Computed values

[derived from G0W0 from r²SCAN] CsGeBr3 in Amm2, start: r²SCAN: distance of the one-shot GW band gap from 1.7 eV = 0.20 eV
[derived from G0W0 from r²SCAN] Ag2MgGeS4 in I-4: distance of the one-shot GW band gap from 1.7 eV = 0.90 eV
[derived from G0W0 from r²SCAN] Ge2SCl2 in Cmcm, start: r²SCAN: distance of the one-shot GW band gap from 1.7 eV = 0.00 eV
[derived from G0W0 from r²SCAN] MgGe2Se2 in P-3m1, start: r²SCAN: distance of the one-shot GW band gap from 1.7 eV = 1.00 eV
[derived from G0W0 from r²SCAN] WS2 (tungsten sulfide) in R-3m, start: r²SCAN: distance of the one-shot GW band gap from 1.7 eV = 0.07 eV
[derived from G0W0 from r²SCAN] defect chalcopyrite CdIn2Te4 in I-4, start: r²SCAN: distance of the one-shot GW band gap from 1.7 eV = 0.17 eV
[derived from G0W0 from r²SCAN] AgAlSe2 (silver aluminum selenide) in P-4m2, start: r²SCAN: distance of the one-shot GW band gap from 1.7 eV = 0.48 eV
[derived from G0W0 from r²SCAN] SrNb2WSe6 (strontium niobium tungsten selenide) in P-62m, start: r²SCAN: distance of the one-shot GW band gap from 1.7 eV = 0.18 eV